Simulation summary

Task: estimate the r2SCAN meta-GGA result for Al7Ti3 in C2/m.
Answer: distance between nearest aluminum atoms 2.71 Å and dNN(Ti–Al) 2.72 Å

Q: What does r2SCAN+U give for PtCoBi2O8 in Cmmm?
A: The stiffness coefficient c44 is 76.9 GPa, the stiffness coefficient c55 is 74.8 GPa and the stiffness coefficient c66 is 25.0 GPa.

Task: estimate the r2SCAN shifted to the HSE06 gap result for HfBa2O4 in Pbam.
Answer: refractive index along the a axis at 589 nm 2.00, b-axis refractive index at 589 nm 1.99 and RI at 589 nm (along c) 2.04

Q: What does r2SCAN+rVV10 give for In7Te10 in R32?
A: The energy separation between the two highest valence bands is 0.10 eV.

Q: What does r2SCAN meta-GGA give for BiSn2In6 in C2/c?
A: The worst-axis ρ0λ is 21.4 ×10⁻¹⁶ Ω m².

Q: What does r2SCAN+rVV10 give for Sr2Ca4Bi3F2 in I4/mmm?
A: The 450 nm reflectance is 36 %, the 550 nm reflectance is 32 %, the 633 nm reflectance is 25 % and the 650 nm reflectance is 24 %.

Task: estimate the r2SCAN+rVV10 result for PbN2H6F2 in C2/m.
Answer: H 1s orbital occupancy per atom 0.4, occupied H 1s band center relative to the valence band maximum -6.52 eV, F 2p orbital occupancy per atom 5.7 and occupied F 2p band center relative to the valence band maximum -3.24 eV

Q: What does r2SCAN meta-GGA give for AlMoTaTi in P4mm?
A: The V/N is 16.4 Å³/atom.